Calculated properties

According to LAK on r²SCAN geometries, an O atom (bonded to 1 In and 2 Ga; 2.72 Å from the defect) at interstitial H (charge -1; as H on metal; nearest metals Ga at 1.6 Å, Zn at 3.0 Å, In at 3.0 Å, Zn at 3.1 Å and Ga at 3.2 Å) in a-InGaZnO<sub>4</sub> obtained at a quenching rate of 270 K ps⁻¹ (remark: such values missed their lab check; a learned potential made the glass; usually not the lowest form at this charge; includes a lasting rearrangement of the glass) has a quadrupole coupling C_Q of ¹⁷O of 4.74 MHz.